DFT results

r²SCAN+rVV10 run on BaMnP₂S₈ (space group No. 147) finished: electron band mass = 1.41 m_0